Calculated properties

compound	symmetry	theory	remark	ΔE$_f$ [eV/atom]
AgTcF$_6$	R-3	DFT-LDA	doubtful: it includes the strain energy of another functional's geometry	-1.93